Computed values

unsupported GaN(110) film (NaCl structure, Fm-3m, 12 cation layers), bare surfaces | r²SCAN+rVV10 (remark: not checked against measurements; it may have no barrier to the lower form; only metastable) | mean cation Bader charge in cation layer 1 (counted from the surface, mean of both faces): 1.51 e | mean cation Bader charge in cation layer 2 (counted from the surface, mean of both faces): 1.56 e | mean cation Bader charge in cation layer 3 (counted from the surface, mean of both faces): 1.66 e | mean cation Bader charge in cation layer 4 (counted from the surface, mean of both faces): 1.73 e | mean cation Bader charge in cation layer 5 (counted from the surface, mean of both faces): 1.74 e | mean cation Bader charge in cation layer 6 (counted from the surface, mean of both faces): 1.73 e
titanium disilicide (TiSi2) [Cmcm], oxygen displaced off-center from the titanium lattice site | r²SCAN | relaxation volume (216-site supercell): 2.3 Å³ | distance from the defect atom to the nearest Si atom: 1.76 Å | displacement of the O defect atom from the center of its site: 1.37 Å | Bader charge of the O defect atom: -1.79 e
free-standing (111) slab of monoclinic (P21/c) HfO2 with 2 cation layers, 4 O replaced by 2 F apiece on each surface per 49 Å² cell | r²SCAN+rVV10 (remark: not checked against measurements; it may have no barrier to the lower form; only metastable) | change from the bulk in the spacing between cation layers 1 and 2 (counted from the surface, mean of both faces): 0.3 %
water impurity in amorphous InGaZnO4 (one extra H2O, in molecular form or as two OH groups), at a site beside a void where it rests at charge 0 as two hydroxyls, with O bonded to Ga at 1.83 Å, Zn at 1.92 Å, and O bonded to Ga at 1.91 Å, In at 2.11 Å, Fermi level at the conduction band minimum, against water vapour | HSE06 (remark: a learned potential made the glass; not checked against measurements, and a related check on crystals missed; without dispersion; one site in one model; includes a lasting rearrangement of the glass) | formation energy (charge 0): -1.31 eV
In3AlAs4 [P-43m], Cu on In's site, an ordered alloy, with the pure elements as reservoirs | r²SCAN+rVV10 with HSE06 band edges (remark: not checked against measurements) | formation energy with Fermi level in mid gap: 2.07 eV | most stable charge with Fermi level in mid gap: -1 e
monoclinic ZrO2 [P21/c], Te on O's site, on the O site with 3 Zr neighbours at a mean 2.09 Å, net spin 0 μB at charge +8 and 1 μB at charge +7 | r²SCAN (remark: it has rearranged away from the named sites; one charge is never the lowest (negative U); an unsure charge correction; one vibration describes it poorly; such barriers missed their lab check, and real ones can be far lower) | classical capture barrier from the configuration-coordinate curves (electron capture at charge +8): 0.98 eV | Marcus capture barrier (electron capture at charge +8): 0.22 eV
5-layer stack of BN in Ab Ca Ab Ca Ac stacking, registry given bottom first, anions in caps | rev-vdW-DF2 with spin-orbit coupling (remark: not checked against measurements) | conduction band minimum relative to the vacuum above (at M): -1.753 eV | share of the conduction band minimum on layer 1 from the bottom: 5 % | share of the conduction band minimum on layer 2 from the bottom: 16 % | share of the conduction band minimum on layer 3 from the bottom: 48 % | share of the conduction band minimum on layer 4 from the bottom: 24 % | share of the conduction band minimum on layer 5 from the bottom: 7 %
rock-salt magnesium oxide, Sc replacing Mg | DD-RSH-CAM (remark: this method missed its lab check on levels) | emission width at 300 K (hole capture at charge 0): 0.82 eV
lone Pt adatom at an A-type step edge on the Pt(111) surface | RPBE (remark: the same calculation in r2SCAN+rVV10 missed its lab check on barriers) | hopping barrier on the upper terrace: 0.264 eV | hopping barrier along the step's foot: 0.786 eV | barrier for descending the step by a hop, from its upper edge: 0.355 eV | Ehrlich-Schwoebel barrier by a hop (descent saddle less terrace saddle): -0.166 eV | barrier for descending the step by exchange, from its upper edge: 0.312 eV | Ehrlich-Schwoebel barrier by exchange (descent saddle less terrace saddle): -0.208 eV
Ru(10-11) slab with a single C-for-Ru substitution at 4.4 Å depth, off-site relaxation of C | RPBE on rescaled rev-vdW-DF2 geometries (remark: the same calculation in rev-vdW-DF2 missed its lab check on pure metals) | substitution energy (C taken from gaseous CH4 minus 2 H2, Ru returned to solid Ru): 4.65 eV
amorphous Si3N4 with surface densities of 4.3 NH2 and 4.3 NH per nm², reaction [C7H5O2]* + Ru(EtCp)2 → EtCp* + [C7H5O2]Ru(EtCp) (Ru(EtCp)2 = bis(ethylcyclopentadienyl)ruthenium) at a full inhibitor layer of benzoic acid (bound by PhCOOH + NH2* → C7H5O2* + NH3; 4.3 per nm²), simulation cell cross-section 1.16 nm² | optB88-vdW//r²SCAN+rVV10 (remark: not checked against measurements; from a constrained structure, not a true saddle; its edge-sharing tetrahedra may be unusually reactive; one patch of a glass that a learned potential made; the slab has a lower form) | transition-state energy (relative to the separated reactants): 10.05 eV | activation barrier (from the adsorbed state): 10.98 eV
amorphous Ta2N with one added Cu atom, geometry-optimized from the largest cavities, site average | PBEsol on r²SCAN geometries (remark: not checked against measurements; a learned potential made the glass; the glass settled further at some sites) | solution energy (against bulk Cu): -0.20 eV
NiCp2 adsorbed on bare cubic TaN(100), distorted, coverage 0.65 per nm², intact | vdW-DF2 (remark: the same calculation in r2SCAN+rVV10 missed its lab check; partly dissociated, with a bond stretched by over 18%; the thin slab distorts; the surface is metastable, as it has a lower form) | adsorption energy (negative if bound): -2.53 eV
MnP-type NiSi [Pnma], P migration by the vacancy mechanism, path: the lowest for long-range travel, on Si's site, paired with a vacancy of Si | r²SCAN (remark: a rival form or path lies close; not checked against measurements) | migration volume (positive if pressure raises the barrier): 5.3 Å³ | slope of the migration barrier with tensile biaxial strain in the (001) plane: -80 meV/% | slope of the migration barrier with tensile strain under uniaxial stress along [100]: -56 meV/%
gas-phase silylation Mo(CH2CHCH2)Cp(CO)2 + SiH4 → Mo(CH2CHCH2)(SiH3)(CO)2 + CpH | ωB97M-V//ωB97X-D3(BJ) | Eckart tunneling factor at the highest transition state (100 °C): 0.65 | Eckart tunneling factor at the highest transition state (200 °C): 0.68 | Eckart tunneling factor at the highest transition state (300 °C): 0.70 | Eckart tunneling factor at the highest transition state (400 °C): 0.72
sulfur ad-atom on a single freestanding sheet of 2H-phase MoTe2 | dielectric-dependent range-separated hybrid r²SCAN (remark: a charge is only barely stable) | most stable charge with Fermi level in mid gap: 0.00 e | highest stable charge: 0.00 e | lowest stable charge: -1 e